DFT results

Sc2S3, sheet by hybrid DFT (HSE06) -> ionization energy 7.78 eV
Ga5Al3Sb8 (space group Cm) by DFT (LDA) (remark: doubtful: it includes the strain energy of another functional's geometry) -> ΔH_f -0.13 eV atom⁻¹
La5Pd2Ga (space group Fmmm), neutral V_{La} (14-fold site), cell size N_atoms = 32 by DFT (PBEsol) -> DOS near E_F (about ±0.4 eV) 1.107 states/eV per atom
U2SbAsSe2(010) (space group P21/m), 8.0 Å thick layer by PBEsol+SOC (remark: doubtful: differences from other cells or methods may come from unequal k-meshes, smearings or other settings) -> specific surface energy 1.04 J/m²
Ca3Ni4Sn4 (space group I-43m) by HSEsol -> DOS near E_F (about ±0.4 eV) 0.475 states/eV per atom
Ta11Nb(010) (space group Cmmm), 7.0 Å thick layer by DFT (r2SCAN) -> DOS near E_F (about ±0.2 eV) 1.297 states/eV per atom
Rb5CuSb2 (space group R-3m) by hybrid DFT (HSE06) -> ΔH_f -0.40 eV atom⁻¹
Ta2Mo5 (space group R-3m), neutral Mo vacancy (next to 2 Mo and 6 Ta), 28-atom cell, Ta-rich by r2SCAN+SOC -> formation enthalpy 3.59 eV
Cr3Pt2Au3 (space group Cmmm) by hybrid DFT (HSE06) (remark: not the ground state) -> DOS near E_F (about ±0.4 eV) 0.388 states/eV per atom, spin polarization near the Fermi level 49.94 %, highest spin magnetic moment among all atomic sites 3.972 Bohr magnetons, mixing energy relative to Cr3Pt5 and Cr3Au5 in the Cmmm structure 23.24 meV/atom
Mo2V2S7Se (space group P3m1), neutral Mo-on-V antisite (next to 6 S), 36-atom cell, from the pure elements by r2SCAN+D3(BJ) -> formation enthalpy 0.49 eV
Fe5Si2Ge (space group I4/mmm) by DFT (LDA) -> ΔH_f -0.40 eV atom⁻¹
LuLaO2(11-20) (space group R-3m), 10.1 Å thick layer by DFT (r2SCAN) -> specific surface energy 1.48 J/m²
ScSb (space group P63/mmc) by DFT (r2SCAN) -> computed band gap E_g 0.00 eV
CaFeSn3(100) (space group I4mm), 9.4 Å thick layer by DFT (PBEsol) (remark: doubtful: the cells may differ in a second way, such as a distortion that only some of them made, so their differences needn't come from the stated change) -> work function φ 4.03 eV
Ti2Zn3Al3 (space group Pmmm), neutral V_{Al} (site 2 of 3), cell size N_atoms = 32 by AM05 (remark: doubtful: the average over energy may be far from the value at the Fermi level itself, and can even change the other way) -> DOS near E_F (about ±0.4 eV) 0.453 states/eV per atom
ordered Ba0.5Ca0.5(001) (space group P4/nmm), 9.0 Å thick layer by r2SCAN+SOC -> DOS near E_F (about ±0.2 eV) 1.488 states/eV per atom